Simulation summary

With GGA-PBE, we obtain for half-Heusler BiNiSc (-2.4% biaxial strain parallel to (001), zero out-of-plane strain) (remark: without LO-TO splitting) a highest optical phonon frequency at Γ of 238 cm^-1.

Calculations on NbTaN₂ in P6̄m2, no. 187 (biaxially strained by -2.4% in the (0001) plane) with GGA-PBEsol yield a density of states within about 0.2 eV of the Fermi energy of 0.066 states/eV per atom, an energy relative to the unstrained structure of 33.13 meV atom⁻¹ and a mean in-plane normal stress in the tension-positive convention of -21.12 GPa.

Calculations on GST124 in R3̄m, no. 166 (uniaxial strain ∥ [11̄00]: -1%) with GGA-PBEsol yield a volume per atom of 28.8 Å³/atom.

Calculations on ZrO2 in P42/nmc with GGA-PBEsol yield a unit cell dimension a of 3.587 Å, a unit-cell edge length c of 5.176 Å, a density of 6.145 g/cm^3 and a mean NN distance of 2.077 Å. As measured, it has a = 5.11 Å (tetragonal, face-centred fluorite-type cell) and a density of 6.1 g/cm³ (tetragonal, high-temperature form).

With r²SCAN, we obtain for InBSi in P6₃/mmc, no. 194 a density of 4.882 g/cm^3, a mean NN distance of 2.400 Å, a unit cell dimension a of 3.428 Å, a unit-cell edge length c of 10.27 Å and a mean distance between the silicon site and the 3 closest atoms of 1.979 Å.

Calculations on MnPtSe2 in P-3m1 with GGA-PBE yield a unit cell dimension a of 3.930 Å, a unit-cell edge length c of 5.606 Å, a density of 9.036 g/cm^3 and a mean NN distance of 2.659 Å.

With r²SCAN, we obtain for MoNbSe₂Te₂ in P6̄m2, no. 187 (remark: doubtful: the average over energy may be far from the value at the Fermi level itself, and can even change the other way) a density of states within about 0.2 eV of the Fermi energy of 0.793 states/eV per atom.

Calculations on WP2 in Cmc21 with optB86b-vdW (remark: doubtful: it includes the strain energy of another functional's geometry) yield a relative energy E_rel (reference: C2/m structure) of -14.16 meV atom⁻¹.

With GGA-PBE, we obtain for CdHgSTe in P3m1 (+0.5% uniaxial strain along [0001]) an average lateral strain of -0.145 %.

Calculations on GeSb₂S₂Te₂ in R3m, no. 160 (biaxially strained by +3% in the (0001) plane) with LDA yield an energy relative to the unstrained structure of 12.70 meV atom⁻¹ and a mean in-plane normal stress in the tension-positive convention of 2.625 GPa.

With SCAN, we obtain for Ga₂NP in P4̄m2, no. 115 a volume per atom of 15.5 Å³/atom.

With PBE+U, we obtain for FeRuBi₂O₆ in R3, no. 146 a density of states within about 0.2 eV of the Fermi energy of 0.420 states/eV per atom, a spin polarisation in the vicinity of the Fermi level of -81.96 % and a maximum atom-resolved spin moment of 4.084 μB.

With PBE+D3(BJ), we obtain for ReVS₄ in P3̄m1, no. 164 (biaxially strained by +1.5% in the (0001) plane) a density of states within about 0.4 eV of the Fermi energy of 0.681 states/eV per atom, a spin polarisation in the vicinity of the Fermi level of -7.68 %, a maximum atom-resolved spin moment of 0.596 μB, an energy relative to the unstrained structure of 3.656 meV atom⁻¹ and a mean in-plane normal stress in the tension-positive convention of 2.310 GPa.

Calculations on AlBN₂ in R3m, no. 160 (biaxially strained by +0.5% in the (0001) plane) with PET-MAD-S 1.6 (machine-learned potential) (remark: without LO-TO splitting) yield a highest optical phonon frequency at Γ of 1047 cm^-1.

Calculations on Ru2CoNiAl4 in R-3m with GGA-PBE yield a volume per atom of 12.7 Å³/atom.

Calculations on Bi₂Se in P3̄m1, no. 164 (+2.4% biaxial strain parallel to (101̄0), zero out-of-plane strain) with GGA-PBEsol yield a mean NN distance of 3.023 Å, a shortest Se–neighbor distance in the first coordination shell of 2.936 Å and a longest center-to-vertex distance in the Se coordination polyhedron of 3.321 Å.

With r²SCAN, we obtain for SnIn in P6₃/mmc, no. 194 (remark: doubtful: it includes the strain energy of another functional's geometry) a ΔE_f of 0.12 eV per atom.

With optB88-vdW, we obtain for GeSi₁₁ in Cm, no. 8 (biaxially strained by +1.2% in the (001) plane) a CBM effective mass of 0.28 mₑ.

Calculations on ZnCdSSe in R3m, no. 160 with LDA yield a density of 5.251 g/cm^3, a mean NN distance of 2.375 Å, a unit cell dimension a of 4.008 Å, a unit-cell edge length c of 19.69 Å and a mean distance between the zinc site and the 4 closest atoms of 2.402 Å.

Calculations on A15 Mo3Si in Pm-3n (-2% biaxial strain in the (110) plane) with GGA-PBE yield a density of 9.110 g/cm^3, a mean NN distance of 2.498 Å, a shortest Mo–neighbor distance in the first coordination shell of 2.403 Å, a longest center-to-vertex distance in the Mo coordination polyhedron of 3.023 Å and a relative change in the (110) interplanar spacing of 1.729 %. Measurements on unstrained Mo3Si (A15, Pm-3n) find a density of 8.97 g/cm³ (X-ray).

Calculations on α-aluminum phosphate with GGA-PBEsol (remark: without LO-TO splitting) yield a highest optical phonon frequency at Γ of 1199 cm^-1.

Calculations on Cd2SeTe in R-3m with SevenNet-0 (machine-learned potential) yield a volume per atom of 26.4 Å³/atom.

With GGA-PBEsol, we obtain for Zr₂NC in R3̄m, no. 166 a ΔE_f of -1.50 eV per atom.

Calculations on SnSiGe₂ in P3m1, no. 156 (biaxially strained by +1% in the (0001) plane) with GFN1-xTB (tight binding) yield an energy relative to the unstrained structure of 1.898 meV atom⁻¹ and a mean in-plane normal stress in the tension-positive convention of 1.190 GPa.

Calculations on Pt₂TiHg in Fm3̄m, no. 225 with MACE-MPA-0 (machine-learned potential) (remark: without LO-TO splitting) yield a highest optical phonon frequency at Γ of 135 cm^-1.

With PBE+D3(BJ), we obtain for TiSn3S4Se4 in P3m1 (-2% uniaxial strain along [0001]) (remark: doubtful: the gap is so narrow that the bands may be crossed or inverted) a computed E_g (direct) of 0.352 eV.

Calculations on In₂CuLiSe₄ in I4̄, no. 82 (biaxially strained by -3.6% in the (001) plane) with LDA yield a lowest optical phonon frequency at Γ (imaginary shown as negative) of 47.90 cm^-1.

Calculations on Zn₂HgTe₃ in P6₃mc, no. 186 with r²SCAN yield a computed E_g of 0.69 eV.

Calculations on GaB₃P₄ in P4̄3m, no. 215 (P4̄2m ordered phase) with GFN1-xTB (tight binding) yield a computed E_g of 0.16 eV.

Calculations on ZrHfGe₂O₈ in I4̄, no. 82 with GGA-PBEsol yield a lowest optical phonon frequency at Γ (imaginary shown as negative) of 148.0 cm^-1.

Calculations on Zn₃O₄ in Fd3̄m, no. 227 (+2.4% biaxial strain parallel to (111), zero out-of-plane strain) with GGA-PBEsol yield a mean NN distance of 2.001 Å, a shortest Zn–neighbor distance in the first coordination shell of 1.968 Å and a longest center-to-vertex distance in the Zn coordination polyhedron of 2.065 Å.

With optB88-vdW, we obtain for AlAuTeSe in Pmm2, no. 25 a ΔE_f of -0.28 eV per atom.